Calculated properties

Formula  Space group  System  Method  DOS within ~0.2 eV of E_F [states/eV per atom]
Ag7In intermetallic  Fmmm  on the lattice of Ag7Al  DFT (r2SCAN)  0.264